{"formula": "gaseous Rh(tfac)3", "case": "tfac: trifluoroacetylacetonato", "xc": "PBE0-D3(BJ)", "molecular dipole moment [D]": 3.83, "orbital energy of the HOMO [eV]": -7.04, "calculated HOMO/LUMO gap, ΔEH-L [eV]": 4.97, "zero-point vibrational energy [kJ/mol]": 718.9, "S⦵(298 K) [J/(mol K)]": 818, "ω of the strongest IR band (harmonic) [cm^-1]": 1670}
{"formula": "the reaction cyclo[C(C(C)(CH3))CHCHC(CH3)CHCH]* + O* → cyclo[C(C(C)(CH3))CHCHC(CH2)CHCH]* + OH* on Ru(0001)", "xc": "rev-vdW-DF2", "remark": "this method missed its lab check", "ΔE‡ from the separately adsorbed reactants [eV]": 1.61}
{"formula": "perovskite cell of 8 BaTiO3 units with 3 of its titanium atoms replaced by tin", "case": "Cm (No. 8), single SQS cell at zero stress, a ≤ b ≤ c in the pseudocubic setting", "xc": "DFT (PBEsol)", "remark": "not checked against measurements", "unit-cell edge length a [Å]": 4.022, "lattice parameter b [Å]": 4.054, "lattice constant c [Å]": 4.054, "volume per formula unit [Å3]": 66.10, "average bond angle at anions shared by neighboring octahedra [degrees]": 174.9, "max(abs(α − 90°), abs(β − 90°), abs(γ − 90°)) [degrees]": 0.2}
{"formula": "diffusion of copper along a Σ7 (321)[-111] symmetrical tilt grain boundary in face-centered cubic aluminum", "xc": "DFT (PBEsol)", "remark": "the same calculation in r2SCAN missed its lab check", "sum of migration energy along [-111] and any defect formation energy [eV]": 0.96, "sum of migration energy along [1-45] and any defect formation energy [eV]": 0.96, "minimum activation energy over directions, referenced to bulk diffusion [eV]": -0.38, "activation energy in the easiest direction minus the bulk value, plus the segregation energy [eV]": -0.80}
{"formula": "V_O–2H complex near the interface of a-Al2O3 on a-InGaZn4O7", "case": "distance from interface 2 into the amorphous InGaZn4O7: 0.2 Å", "xc": "HSE06 hybrid DFT", "remark": "one site in one model; a lower structure may be missing; the passivant doesn't stay bonded at the defect; includes a wider rearrangement of the stack; not checked against measurements", "ΔE_pass relative to H2 molecules, EF at mid-gap of a-InGaZn4O7 (negative = exothermic) [eV]": -3.38}
{"formula": "Ti on W's site beside a vacancy of Se in free-standing monolayer 2H-WSe2", "xc": "rev-vdW-DF2", "remark": "not checked against measurements", "binding energy of the complex (neutral pair from neutral constituents, positive means attraction) [eV]": 0.10}
{"formula": "diamond-cubic germanium", "case": "substitutional Ti (Ti_Ge), most stable geometry for each charge state", "xc": "DD-r2SCAN", "lowest principal value of the force dipole tensor at defect charge q = -1, Fermi level at the top of the valence band (positive when it dilates the crystal) [eV]": 3.5, "median eigenvalue of Pij for q = -1 and EF = Ev (positive = lattice expansion) [eV]": 3.5, "highest principal component of the elastic dipole tensor, P_max (charge state -1, Fermi level at the valence band maximum, positive for expansion of the host) [eV]": 5.9}
{"formula": "CH2NH2(a) → CH2NH(a) + H(a) on the Al-terminated (110) face of Al3Ta", "xc": "harmonic transition-state theory on RPBE//rev-vdW-DF2", "log10 of the rate constant of the forward reaction in s⁻¹ at 200 °C": 2.1, "log10 of the rate constant of the forward reaction in s⁻¹ at 300 °C": 4.0, "log10 of the rate constant of the forward reaction in s⁻¹ at 400 °C": 5.3, "lg(k_rev/s⁻¹) at 300 °C, site-normalised, unit coverages": 10.5}
{"formula": "wurtzite ZnO with Na on 8.33% of the cation sites and Al on 8.33% of the cation sites", "case": "stress-free, one quasi-random Zn40Na4Al4O48 cell", "xc": "r2SCAN meta-GGA", "remark": "not checked against measurements", "longitudinal sound velocity v33^D [km/s]": 6.28}
{"formula": "surface reaction SiBrCl2(a) → SiBrCl(a) + Cl(a) on the Si termination of TiSi(210) (unit cell axes b < c < a)", "xc": "harmonic transition-state theory on optB88-vdW//rev-vdW-DF2", "remark": "the same calculation in rev-vdW-DF2 missed its lab check on barriers", "log10 of the rate constant of the forward reaction in s⁻¹ at 200 °C": 11.6, "log10 of the rate constant of the forward reaction in s⁻¹ at 300 °C": 11.8, "log10 of the rate constant of the forward reaction in s⁻¹ at 400 °C": 11.9, "lg(k_rev/s⁻¹) at 300 °C, site-normalised, unit coverages": 9.9}
{"formula": "4H-silicon carbide", "sg": "P63mc", "case": "interstitial Ru (Ru_i) diffusion, path: the lowest for long-range travel within one plane, charge 0", "xc": "r2SCAN meta-GGA", "remark": "a rival form or path lies close; not checked against measurements", "pressure derivative of the migration barrier, dE_m/dP [Å3]": 4.1, "dE_m/dε for in-plane biaxial strain, (001) plane (ε > 0 in tension) [meV/%]": -281, "lowest (signed) strain coefficient of the migration energy among orientations, under uniaxial tension along [100] [meV/%]": -202, "highest change in migration barrier per unit tensile strain over all orientations, uniaxial stress along [100] [meV/%]": 37}
{"formula": "amorphous SiO2 with 4.1×10¹⁴ OH/cm²", "case": "reaction O-H* + SiMe2(nOct)(NMe2) → O-SiMe2(nOct)* + HNMe2 (SiMe2(nOct)(NMe2) = (dimethylamino)dimethyl(octyl)silane), 2.90 nm² supercell, gas pressure 10 Pa", "xc": "transition-state theory on ωB97M-V//r2SCAN+rVV10", "remark": "r2SCAN+rVV10 missed its lab check on sticking probabilities; a lower path may exist; crowded by its periodic images; no saddle was found; one patch of a glass that a learned potential made; the slab has a lower form", "log10 of the net rate per site in s⁻¹ at 150 °C, ignoring competing reactions": 3.1, "log10 of the net rate per site in s⁻¹ at 250 °C, ignoring competing reactions": 1.9, "log10 of the net rate per site in s⁻¹ at 350 °C, ignoring competing reactions": 1.0, "log10 of the net rate per site in s⁻¹ at 450 °C, ignoring competing reactions": 0.4}